Within band alignment in G0W0 (on r2SCAN's bands), the (101) surface of calcium-ferrite-type CaGa2O4 (space group Pnma) (atoms: as cut) is found to have an ionization energy (G0W0) of 9.70 eV and an EA (G0W0) of 3.91 eV.
Within band alignment in G0W0 (on r2SCAN's bands), the (110) surface plane of chalcopyrite SnBeAs2 (space group I-42d, no. 122) is found to have an ionization energy (G0W0) of 5.75 eV and an EA (G0W0, most stable surface) of 4.34 eV.
The (0001) surface of Mg2P2Se6 (space group R-3) was studied in band alignment in G0W0 (on r2SCAN's bands), where its ionization energy (G0W0) equals 7.28 eV and its EA (G0W0, most stable surface) equals 3.67 eV.
The (101) surface plane of tetragonal Ba3SiO5 (space group I4/mcm, no. 140) was studied in band alignment in G0W0 (on r2SCAN's bands) (remark: about 2.0 eV less on a face of like energy), where its ionization energy (G0W0) equals 5.66 eV and its EA (G0W0, most stable surface) equals -0.03 eV.
Within G0W0 from r2SCAN, with the vacuum from r2SCAN, the (20-1) surface plane of monoclinic V4Ra3O13 (space group C2/c, no. 15) is found to have an ionization energy (G0W0) of 8.85 eV and an EA (G0W0) of 3.34 eV.
The (20-1) surface plane of monoclinic Bi2AsS2 (space group C2/m, no. 12) was studied in band alignment in G0W0 (on r2SCAN's bands), where its ionization energy (G0W0) equals 4.67 eV, its EA (G0W0) equals 3.99 eV, its hole barrier height Φh from CdTe (G0W0, most stable facet) equals -1.62 eV, its G0W0 barrier min(Φe, Φh) for injection from CdTe equals -1.62 eV and its electron injection barrier from CdTe at the most stable face (G0W0) equals 0.50 eV.
The (110) surface plane of tetragonal CsBr2F (space group P4/mmm, no. 123) was studied in band alignment in G0W0 (on r2SCAN's bands), where its ionization energy (G0W0) equals 7.79 eV and its EA (G0W0) equals 3.14 eV.
The (100) surface of Al4CO4 (space group Cmc21) was studied in band alignment in G0W0 (on r2SCAN's bands), where its ionization energy (G0W0) equals 8.29 eV and its EA (G0W0) equals 2.02 eV.